Calculated properties

When gaseous SeMe(tBu) (name: (tert-butyl)(methyl)selenium) is calculated with ωB97X-D3(BJ), the shortest distance from the central selenium atom to a ligand carbon atom is 1.934 angstrom, the longest Se–C distance from the central atom to a ligand is 1.968 angstrom and the angle C-Se-C is 101 °.